## GaN(0001), with H on three in four of the top Ga atoms
HSE06//r2SCAN+rVV10 results
remark: the slab has an unscreened polarization field; a thin slab's edges, which may be those of its other face
VBM energy with respect to the vacuum level: -7.62 eV
E_C relative to E_vac: -4.25 eV

## amorphous InGaZnO₄ with a low mass density of 4.75 g cm⁻³, O atom (bonded to 2 Ga and 1 Zn; 3.16 Å from the defect) at an O vacancy holding one H (charge -1; as H on metal; the missing O was bonded to 2 In and 1 Ga; nearest metals Ga at 1.9 Å, In at 2.0 Å, In at 2.2 Å, Zn at 3.3 Å and Zn at 3.4 Å)
r2SCAN results
remark: not checked against measurements; a learned potential made the glass; the structure isn't a minimum in HSE06; metals trap two of the electrons, and in HSE06 such forms are almost never as stable as charge +1; without the cell's charged background, about 0.2 eV higher per unit of positive charge; with the core hole its sign may differ
initial-state O 1s core-level binding energy shift relative to the O average in the defect-free film: 0.06 eV
initial-state O 1s core-level binding energy shift relative to the same atom in the defect-free structure: -0.55 eV

## baddeleyite-type HfO₂, C_O, charge +3, spin 1/2, on the O site with 3 Hf at a mean 2.08 Å, about C1 symmetry, nucleus: Hf with 6 O at 2.06 to 2.19 Å and 1 C at 2.31 Å, 2.31 Å from the atom with the most spin
HSE06 results
site spin magnetisation (Voronoi-cell integration): 0.092 electrons
s-projected spin magnetization within the atom's PAW sphere: 0.001 electrons
integrated p spin density inside the atomic PAW sphere: 0.006 electrons
N_d↑ − N_d↓ in the atom's PAW sphere: 0.077 electrons

## palladium–lanthanum neutral-atom pair in isolation, lowest electronic state identified
scalar-relativistic r2SCAN results
E_HOMO at R = 0.35 Å: -2.01 eV
E_HOMO at R = 0.4 Å: -2.40 eV
E_HOMO at R = 0.45 Å: -4.45 eV
E_HOMO at R = 0.5 Å: -5.49 eV
E_HOMO at R = 0.6 Å: -4.51 eV
E_HOMO at R = 0.7 Å: -3.87 eV

## an antiparallel bilayer of HfSe2 on ZrSe2 midway between AbC AcB and AbC BaC stacking, sites lettered from the bottom, anions in capitals, strained to a common lattice
HSE06-D3(BJ) on r2SCAN+rVV10 geometries results
remark: not checked against measurements
ΔV (top vacuum − bottom vacuum): 22.7 mV

## wurtzite OZn [P6₃mc], Mg_Zn, uncharged
r2SCAN results
Mg off-site displacement Δr: 0.01 angstrom

## Hf(NMe2)4 adsorbed on β-Si3N4(0001) with 6.0 F and 6.0 NH per nm², coverage 0.67 per nm², intact
rev-vdW-DF2//r2SCAN+rVV10 results
remark: not checked against measurements
electronic adsorption energy ΔE_ads, exothermic negative: -0.55 eV

## gas-phase dissociation Sc(SiMe3)Cl2 → Sc(SiMe3)Cl + Cl
B2GP-PLYP-D3(BJ)//ωB97X-D3(BJ) results
remark: not checked against measurements
BDE(0 K): 5.32 eV